At the DFT-PBE level, Zr2LaKO6 (space group Pmm2, No. 25) (on the lattice of KLaTi2O6) shows a lowest optical-branch frequency at the BZ center (negative for an imaginary mode) of 42.69 cm⁻¹, a ⟨ε_∞⟩ of 4.747 and a zero-frequency electronic refractive index (directional average) of 2.179. At the DFT-PBEsol level, Sn2PbBaO6 (space group P4/mmm, No. 123) (-1.6% uniaxial strain along [110]) shows an elastic strain energy of 2.669 meV per atom and a uniaxial stress σ (positive in tension) of -3.765 GPa. According to rev-vdW-DF2, TiTaC2 (space group Pmmn) (+3% shear strain between [001] and [100]) has a density of states N(E) averaged over approximately E_F ± 0.2 eV of 0.298 states/eV per atom, an elastic strain energy of 7.800 meV per atom and a shear stress τ of 7.808 GPa. At the DFT-PBEsol level, GaIn2P3 (space group P3m1, No. 156) (+1.5% uniaxial strain along [0001], other dimensions held) shows a theoretical band gap of 0.45 eV. At the DFT (LDA) level, VScGe4 (space group F222, No. 22) (+0.5% biaxial strain in the (010) plane) shows a theoretical band gap of 0.00 eV. At the GFN1-xTB (tight binding) level, Mo2SSe3 (space group P-3m1, No. 164) (remark: doubtful: it relaxed to a cell whose proportions differ from the given one's by over 8%) shows a V/N of 19.7 Å^3/atom. At the DFT-PBE level, ZnLi2 (space group I4/mmm, No. 139) shows a density of 2.664 g/cm^3, a lattice parameter a of 2.809 Å, a lattice constant c of 12.52 Å and a mean bond length between the Li site and its 12 nearest neighbours of 2.891 Å. At the DFT-PBE level, Zr3HfO8 (space group R-3m, No. 166) (at 7.5 GPa) shows a V/N of 10.8 Å^3/atom. At the DFT-HSE06 level, hexagonal CrSi2 (-2.25% biaxial strain in the (0001) plane) shows a theoretical direct gap E_g,dir of 1.692 eV. Experimentally, unstrained CrSi2 (P6222) has a smallest direct gap of 0.67 eV (optical absorption). At the RPBE level, Re2S3Te (space group P3m1, No. 156) shows a magnetization M of 0.06 μB per atom. According to DFT-PBEsol, Au3InSn (space group P2/m) (on the lattice of Au3InBi) has a theoretical band gap of 0.00 eV. At the GW (G0W0@PBE) level, BiAsSe2Te (space group R3m, No. 160) shows a theoretical direct gap E_g,dir of 0.647 eV. At the MACE-MPA-0 (machine-learned potential) level, Ni4SiGe3 (space group Cm, No. 8) (remark: without LO-TO splitting) shows a highest-frequency Γ mode without LO–TO splitting of 342 cm⁻¹. According to PBE+D3(BJ), HfZrVTe6 (space group P3m1) (+1.5% uniaxial strain along [1-100]) has a magnetization M of 0.14 μB per atom. According to HSE06@PBE, a sheet of CdInAlSe4 (on the lattice of CdInAlS4) has a theoretical band gap of 1.28 eV. At the DFT-PBEsol level, rock-salt ScN (+4.5% biaxial strain in the (001) plane, other dimensions held) shows an avg. NN distance r_NN of 2.236 Å, a distance from nitrogen to the closest atom in its first coordination shell of 2.236 Å and a longest N bond length in the first coordination shell of 2.337 Å.